DFT results

monoclinic Zr₁₀Co₅Ir₄CuSn₂Bi₈ (space group P2, No. 3)
functional: r2SCAN meta-GGA
crystal density: 10.51 g/cm^3
cohesive energy: 5.16 eV/atom